Within r²SCAN, Ga at the Σ11 (332)[1-10] symmetric tilt grain boundary in bcc Mo (Mo substitutional site, 1.9 Å off the boundary plane, 1 solute/0.93 nm²) (remark: this method missed its lab check) is found to have a segregation energy relative to a substitutional site in bulk Mo (negative = favorable segregation) of -0.37 eV.
Within r²SCAN, germanium segregated at the Mo(110)∥Si-terminated 3C-SiC(111) coincidence interface (most compressed Mo site substituted (one solute per 0.84 nm²), 6:5 commensurate cells, misorientation 19.5°, SiC strains 2.3% and 0.2%) (remark: not checked against measurements; an idealized interface, with no sites tried inside the SiC) is found to have a segregation energy relative to a substitutional site in bulk Mo (negative = favorable segregation) of -0.10 eV.
Within RPBE, Zn at the Mo/TaN coincidence phase boundary, (110) plane of Mo against the Ta-terminated (0001) plane of WC-type TaN (interfacial solute density of one atom per 1.05 nm², 15:14 surface cells in coincidence at 0.4°, TaN side strained by 1.4% and -0.7%) (remark: not checked against measurements; an idealized interface, with no sites tried inside the TaN) is found to have a solute segregation energy to the lowest-energy site from a substitutional site in bulk Mo (negative if bound) of -0.25 eV.
Pd at the Mo(110)/TiN(111) coincidence interface with Ti-terminated TiN (solute replacing the most open Mo atom, one per 0.98 nm², 14:13 surface-cell coincidence, 0.8° rotation, strain on TiN 0.2% and -2.7%) was studied in r²SCAN (remark: not checked against measurements; an idealized interface, with no sites tried inside the TiN), where its segregation energy relative to a substitutional site in bulk Mo (negative = favorable segregation) equals -0.69 eV.
Ga at the coincidence interface of Mo(110) with bcc Ta(110) (one solute atom per 0.63 nm², matched at 9:8 surface cells, rotated by 19.5°, Ta strained by 1.1% and 1.1%) was studied in GGA-PBEsol (remark: not checked against measurements; an idealized interface, with no sites tried inside the Ta; an atom of the conductor has entered the other material), where its solute segregation energy to the lowest-energy site from a substitutional site in bulk Mo (negative if bound) equals -0.34 eV.